[HSE06] β-Si3N4, nitrogen–silicon divacancy, N site type: 3 × Si at mean 1.73 Å, spin polarization 2 μB at q = +1 and 1 μB at q = 0: (1+/0) thermodynamic transition level above the valence band edge = 0.98 eV, (1+/0) thermodynamic transition level below the conduction band edge = 4.79 eV
[HSE06] zinc-blende SiGe, interstitial B, atomically ordered alloy, global-minimum geometry for each charge state q (remark: not checked against measurements): (1+/1-) thermodynamic transition level above the valence band edge = 0.65 eV, pressure dependence of the (+1/-1) level above E_V, d(E_T − E_V)/dP = 7 meV/GPa, pressure dependence of the (+1/-1) level depth below E_C, d(E_C − E_T)/dP = -25 meV/GPa
[HSE06 on r2SCAN geometries] additional yttrium atom in the amorphous Si4O5N2 matrix, mean of per-cell minimum-energy sites (remark: not checked against measurements; a learned potential made the glass): (3+/1+) thermodynamic transition level above the valence band edge = 1.53 eV
[HSE06] W-site vacancy in a freestanding trigonal-prismatic (2H) WSe2 monolayer (remark: such values missed their lab check): (1+/0) thermodynamic transition level above the valence band edge = 0.13 eV, (1+/0) thermodynamic transition level below the conduction band edge = 1.95 eV, Fermi-level position of the +1/0 charge-state transition, with the vacuum level as zero = -5.35 eV, (0/1-) thermodynamic transition level above the valence band edge = 1.10 eV, (0/1-) thermodynamic transition level below the conduction band edge = 0.97 eV, Fermi-level position of the 0/-1 charge-state transition, with the vacuum level as zero = -4.37 eV
[DD-RSH-CAM] 2H-MoS2 (P6_3/mmc, #194), interstitial Co (remark: a lower state may be missing; less sure for a partly filled d or f shell; a charge may not be stable; this method missed its lab check): (1+/0) thermodynamic transition level above the valence band edge = 1.20 eV, (1+/0) thermodynamic transition level below the conduction band edge = 0.27 eV, (0/1-) thermodynamic transition level above the valence band edge = 1.32 eV, (0/1-) thermodynamic transition level below the conduction band edge = 0.15 eV
[DD-RSH-CAM] diamond cubic Si (Fd-3m, #227), Ir on a lattice site (remark: spin-orbit coupling matters here, and is left out; less sure for a partly filled d or f shell): (1+/0) thermodynamic transition level above the valence band edge = 0.56 eV, (1+/0) thermodynamic transition level below the conduction band edge = 0.52 eV [lab value: Si (Fd-3m): defect level below the conduction band = 0.62 eV (for Ir, donor, substitutional, DLTS)]
[r2SCAN] an extra Sb atom in porous organosilicate glass (SiCOH) with two methyl groups to three Si, mean over cells' lowest sites (remark: not checked against measurements; the glass is a bond-switching model): (2+/1+) thermodynamic transition level above the valence band edge = 0.29 eV, (1+/0) thermodynamic transition level above the valence band edge = 2.34 eV, (0/1-) thermodynamic transition level above the valence band edge = 4.78 eV
[HSE06] 4H-SiC, Si-site Ru, lowest-energy configuration for each charge state (remark: not checked against measurements): (0/1-) thermodynamic transition level above the valence band edge = 2.69 eV, pressure dependence of the (0/-1) level above E_V, d(E_T − E_V)/dP = 6 meV/GPa, pressure dependence of the (0/-1) level depth below E_C, d(E_C − E_T)/dP = -4 meV/GPa
[r2SCAN+rVV10 with HSE06 band edges] In4AsP3 (P-43m, #215), interstitial Zn, alloy with an ordered atomic arrangement (remark: a lower state may be missing): (2+/1+) thermodynamic transition level above the valence band edge = 1.05 eV, (2+/1+) thermodynamic transition level below the conduction band edge = 0.09 eV
[HSE06] cubic In2O3, In-site Na, at the 24d position, 6 × O at ⟨d⟩ = 2.19 Å (remark: the host's gap may be too narrow): (1+/0) thermodynamic transition level above the valence band edge = 1.24 eV, (1+/0) thermodynamic transition level below the conduction band edge = 1.36 eV, (0/2-) thermodynamic transition level above the valence band edge = 1.56 eV, (0/2-) thermodynamic transition level below the conduction band edge = 1.04 eV
[HSE06] nitrogen incorporated in place of oxygen in an amorphous In-Ga-O network (In-to-Ga ratio of 1 to 5), on a host O site, original nearest neighbours Ga (1.87 Å), Ga (1.94 Å) and In (2.16 Å) (remark: a learned potential made the glass; not checked against measurements, and a related check on crystals missed; one site in one model; includes a lasting rearrangement of the glass): (1+/1-) thermodynamic transition level above the valence band edge = 1.70 eV
[DD-RSH-CAM] ceria (CeO2) (Fm-3m), Ga on Ce's site (remark: r2SCAN misplaces the host's 4f levels; this method missed its lab check): (3+/2+) thermodynamic transition level above the valence band edge = 1.25 eV, (3+/2+) thermodynamic transition level below the conduction band edge = 3.89 eV, (2+/1+) thermodynamic transition level above the valence band edge = 1.74 eV, (2+/1+) thermodynamic transition level below the conduction band edge = 3.40 eV, (1+/1-) thermodynamic transition level above the valence band edge = 1.99 eV, (1+/1-) thermodynamic transition level below the conduction band edge = 3.14 eV
[r2SCAN] Ge-I, Cu on a lattice site, net spin moment: 1 μB for charge 0, 2 μB for charge -1 (remark: the spin is unsure; depends on the cell's size; this method missed its lab check): (0/1-) thermodynamic transition level above the valence band edge = 0.10 eV, (0/1-) thermodynamic transition level below the conduction band edge = 0.34 eV [lab value: Ge (Fd-3m): defect level above the valence band = 0.32 eV (for Cu, acceptor), defect level below the conduction band = 0.26 eV (for Cu, acceptor)]
[DD-RSH-CAM] cubic CdS (F-43m, #216), Cd-site Cu (remark: less sure for a partly filled d or f shell; this method missed its lab check): (0/1-) thermodynamic transition level above the valence band edge = 2.27 eV, (0/1-) thermodynamic transition level below the conduction band edge = 0.41 eV [lab value: CdS (P63mc): defect level above the valence band = 1100 meV (for Cu, acceptor)]
[HSE06] bromellite (BeO), Be-site Ta (remark: spin-orbit coupling matters here, and is left out; less sure for a partly filled d or f shell; the host's gap may be too narrow): (3+/2+) thermodynamic transition level above the valence band edge = 3.24 eV, (3+/2+) thermodynamic transition level below the conduction band edge = 6.32 eV, (2+/1+) thermodynamic transition level above the valence band edge = 4.36 eV, (2+/1+) thermodynamic transition level below the conduction band edge = 5.20 eV, (1+/0) thermodynamic transition level above the valence band edge = 6.70 eV, (1+/0) thermodynamic transition level below the conduction band edge = 2.86 eV
[HSE06] zinc-blende GaP (F-43m, #216), P-site N (remark: a charge may not be stable): (0/1-) thermodynamic transition level above the valence band edge = 2.15 eV, (0/1-) thermodynamic transition level below the conduction band edge = 0.11 eV [lab value: GaP (F-43m): defect level below the conduction band = 0.01 eV (for N, isoelectronic acceptor, N on P site), defect level below the conduction band = 0.01 eV (for N, isoelectronic trap (acceptor-like), N on P site)]
[DD-RSH-CAM] B1 MgO, interstitial F (remark: a lower state may be missing; the guest may have taken a host atom's site; the host's gap may be too wide; this method missed its lab check): (1+/1-) thermodynamic transition level above the valence band edge = 4.38 eV, (1+/1-) thermodynamic transition level below the conduction band edge = 4.15 eV
[dielectric-dependent range-separated hybrid r2SCAN] substitutional titanium on the inner sulfur sublattice of a free-standing TiS3 monolayer (remark: such values missed their lab check): (2+/1+) thermodynamic transition level above the valence band edge = 0.19 eV, (2+/1+) thermodynamic transition level below the conduction band edge = 1.31 eV, Fermi-level position of the +2/+1 charge-state transition, with the vacuum level as zero = -5.83 eV
[HSE06] polar orthorhombic ZrO2, interstitial Ar (remark: the carriers may be the host's own; a lower state may be missing; a charge may not be stable; the host's gap may be too narrow; the guest may have taken a host atom's site; this method missed its lab check): (4+/2+) thermodynamic transition level above the valence band edge = 0.62 eV, (4+/2+) thermodynamic transition level below the conduction band edge = 4.91 eV
[HSE06] rutile TiO2 (P4_2/mnm, #136), Ti-site Sb (remark: the host's gap is unsure; this method missed its lab check): (1+/0) thermodynamic transition level above the valence band edge = 3.16 eV, (1+/0) thermodynamic transition level below the conduction band edge = 0.25 eV
[r2SCAN] N on O's site in amorphous In-Zn oxide (In:Zn = 1:5), at an O site originally bonded to Zn at 1.93 Å, Zn at 1.99 Å, Zn at 2.04 Å, Zn at 2.07 Å (remark: a learned potential made the glass; not checked against measurements, and a related check on crystals missed; one site in one model; in a larger cell the conduction band may take its electrons): (1+/1-) thermodynamic transition level above the valence band edge = 0.72 eV
[r2SCAN+rVV10 + spin-orbit coupling] isolated phosphorus adatom on an unsupported 2H-MoTe2 monolayer (remark: such values missed their lab check): (0/1-) thermodynamic transition level above the valence band edge = 0.96 eV, (0/1-) thermodynamic transition level below the conduction band edge = 0.08 eV, Fermi-level position of the 0/-1 charge-state transition, with the vacuum level as zero = -3.99 eV
[r2SCAN with HSE06 band edges] InAl7N8 (Cm), W on Al's site, an ordered alloy, on the 4b site with 4 N neighbours at a mean 1.90 Å (remark: spin-orbit coupling matters here, and is left out; less sure for a partly filled d or f shell; a charge may not be stable; the host's gap may be too narrow): (0/1-) thermodynamic transition level above the valence band edge = 4.46 eV, (0/1-) thermodynamic transition level below the conduction band edge = 0.07 eV
[HSE06] monoclinic HfO2, interstitial Mn (remark: a lower state may be missing; less sure for a partly filled d or f shell; a charge may not be stable; the carriers may be the host's own; the host's gap may be too narrow; this method missed its lab check): (4+/3+) thermodynamic transition level above the valence band edge = 0.12 eV, (4+/3+) thermodynamic transition level below the conduction band edge = 5.57 eV